Calculations on an orthorhombic TiP2S6(110) slab (space group #43) (top layer P, then half a layer of S, 3 S and P) with DFT-r2SCAN yield an energy separation of unfilled surface states below the conduction-band bottom of 0.35 eV and a half the trace of the surface stress tensor (tensile positive) of 0.1 N/m.
With DFT-r2SCAN, we obtain for the (111) facet of triclinic CuPO3F (copper monofluorophosphate) (space group #2) (top layer OF, then Cu) an energy separation of unfilled surface states below the conduction-band bottom of 0.53 eV and a half the trace of the surface stress tensor (tensile positive) of 0.7 N/m.
With DFT-r2SCAN, we obtain for the (100) facet of tetragonal AgCu2TaS4 (silver copper tantalum sulfide) (space group #111) (top layer half a layer of Cu, then 2 S) an energy separation of unfilled surface states below the conduction-band bottom of 0.36 eV and a half the trace of the surface stress tensor (tensile positive) of 0.0 N/m.
Calculations on a monoclinic NaFe(SO4)F·2H2O(101) slab (space group #11) (top layer 2 H, then 2 H, 2 O, O and NaS) with r2SCAN+U yield an energy separation of unfilled surface states below the conduction-band bottom of 0.10 eV and a half the trace of the surface stress tensor (tensile positive) of 0.3 N/m.
Calculations on a hexagonal Ba3BO3P(10-10) slab (space group #194) (top layer 2 O, then Ba2B) with DFT-r2SCAN yield an energy separation of unfilled surface states below the conduction-band bottom of 0.76 eV and a half the trace of the surface stress tensor (tensile positive) of 0.5 N/m.
Calculations on a K2Fe(SO4)2·6H2O Tutton salt(010) slab (top layer O, then H) with r2SCAN+U yield an energy separation of unfilled surface states below the conduction-band bottom of 0.35 eV and a half the trace of the surface stress tensor (tensile positive) of 0.1 N/m.
Calculations on a monoclinic K3H5P4O14(110) slab (space group #15) (top layer H (out of KHPO2), then half a layer of O, HPO, K, O, O, O, half a layer of O, HPO, KPO2 (out of KHPO2) and O) with DFT-r2SCAN yield an energy separation of unfilled surface states below the conduction-band bottom of 0.18 eV and a half the trace of the surface stress tensor (tensile positive) of 0.2 N/m.
With r2SCAN+rVV10, we obtain for a monoclinic Na2O2·8H2O(10-1) slab (space group #15) (top layer 2 H, then H) an energy separation of unfilled surface states below the conduction-band bottom of 0.28 eV and a half the trace of the surface stress tensor (tensile positive) of 0.2 N/m.